Task: estimate the DFT-PBE result for Al3As5Ga3Sb in Cm, #8 (+2% (001) biaxial strain, out-of-plane dimension fixed) (remark: doubtful: the gap is so narrow that the bands may be inverted).
Answer: mean electron mass 0.03 m_e

Task: estimate the DFT-PBE result for ordered Cs0.5Rb0.5SnI3 in P4/mmm, #123.
Answer: mean electron mass 0.10 m_e

Task: estimate the GFN1-xTB (tight binding) result for GeN8PbSi4 in I-4, #82.
Answer: mean electron mass 0.85 m_e

Task: estimate the mBJ result for Rb2S in Pnma.
Answer: mean electron mass 0.42 m_e

Q: What does DFT (LDA) give for Al2S2Se in P-3m1 (remark: doubtful: the gap is so narrow that the bands may be inverted)?
A: The mean electron mass is 0.21 m_e.

Q: What does r2SCAN+rVV10 give for ordered MoS0.5Te1.5 in Imm2, #44 ((010) in-plane biaxial strain of +1%)?
A: The mean electron mass is 0.60 m_e.

Q: What does DFT-PBE give for CLi2S3 in C2/m, #12?
A: The mean electron mass is 0.87 m_e.

Task: estimate the PBEsol+D3(BJ) result for N3Na in C2/m, #12.
Answer: mean electron mass 1.08 m_e

Task: estimate the DFT-PBEsol result for ordered LiCl0.8Br0.2 in I4/mmm, #139 (pressure: 12 GPa).
Answer: mean electron mass 0.40 m_e

Q: What does PBE+D3(BJ) give for ZnSnF6 in Pm (-1% biaxial strain in the (100) plane)?
A: The mean electron mass is 0.47 m_e.

Q: What does DFT-PBE give for ordered Hf0.5Ti0.5GeO4 in Pm, #6 (+0.8% [010] uniaxial strain) (remark: doubtful)?
A: The mean electron mass is 5.06 m_e.

Task: estimate the DFT-PBEsol result for ordered Cs0.5Li0.5I in P-3m1, #164.
Answer: mean electron mass 0.32 m_e

Task: estimate the DFT-PBEsol result for KO4SrV in Pnma, #62 (remark: doubtful).
Answer: mean electron mass 5.69 m_e

Task: estimate the DFT-PBE result for Ge3Si3N8 in Imm2 (+2.25% shear strain between [001] and [010]).
Answer: mean electron mass 0.37 m_e

Task: estimate the DFT-PBE result for Hf2ZrO6 in P-3m1 (at 15 GPa).
Answer: mean electron mass 0.93 m_e

Task: estimate the BLYP+D3 result for AlInO3 in R3c, #161.
Answer: mean electron mass 0.30 m_e